Calculated properties

r²SCAN shifted to the HSE06 gap predicts that CsLa(CO3)2 in C2/c has a threshold energy for direct absorption of 1 per micrometer of 6.34 eV, a calculated blueshift of the absorption onset from the bandgap of 0.26 eV, a threshold energy for direct absorption of 10 per micrometer of 6.82 eV, an α_dir(589 nm) of 0.00 per μm and a η_max of an ideal 0.5 μm thick solar cell (direct transitions only) of 0.0 %.
r²SCAN+U shifted to the HSE06 gap predicts that SrFeF5 in C2/c, monoclinic has a threshold energy for direct absorption of 1 per micrometer of 5.77 eV, a calculated blueshift of the absorption onset from the bandgap of 0.81 eV, a threshold energy for direct absorption of 10 per micrometer of 6.18 eV, an α_dir(589 nm) of 0.00 per μm and a η_max of an ideal 0.5 μm thick solar cell (direct transitions only) of 0.0 %.